Simulation summary

compound & symmetry & functional & result \\
\hline
trigonal BaMgNiF6 & P-31c & r2SCAN+U & field gradient Vzz (F) 4.41 ×10²¹ V/m²; field gradient's asymmetry (F) 0.75 \\
trigonal SrSiTeO6 & P-31c & r2SCAN & field gradient Vzz (Te) 3.36 ×10²¹ V/m²; field gradient's asymmetry (Te) 0.00; field gradient Vzz (O) 10.1 ×10²¹ V/m²; field gradient's asymmetry (O) 0.68; quadrupole coupling size (O) 6.24 MHz; highest NQR line (O) 1.74 MHz \\
triclinic La3ZnGe & P-1 & r2SCAN & field gradient Vzz (Zn) -3.90 ×10²¹ V/m²; field gradient's asymmetry (Zn) 0.43; quadrupole coupling size (Zn) 11.5 MHz; highest NQR line (Zn) 3.33 MHz; field gradient Vzz (Ge) -2.93 ×10²¹ V/m²; field gradient's asymmetry (Ge) 0.26 \\
monoclinic C9H8ClCoN3O3 & Cc & r2SCAN+rVV10 & field gradient Vzz (Co) -12.5 ×10²¹ V/m²; field gradient's asymmetry (Co) 0.89; quadrupole coupling size (Co) 127 MHz; highest NQR line (Co) 24.9 MHz; field gradient Vzz (Cl) -4.78 ×10²¹ V/m²; field gradient's asymmetry (Cl) 0.98 \\